Formula	Space group	Functional	Result
BeCuAgGeS4	I-4	SG4	V/N 17.9 Å^3/atom
LuTaSe4	P2/c	PBEsol	wavenumber of the lowest-lying optical phonon at the Brillouin zone centre (negative if imaginary) 38.60 cm⁻¹
AuGeTe4	C2/m	HSE06	formation energy 0.02 eV per atom
AgAsS	Pnma	PET-OMAD-S (machine-learned potential)	direction-averaged lattice contribution to the thermal conductivity at 300 K 0.899 W m⁻¹ K⁻¹; isotropic average of the lattice thermal conductivity tensor at 300 K in the absence of isotopic disorder 0.901 W m⁻¹ K⁻¹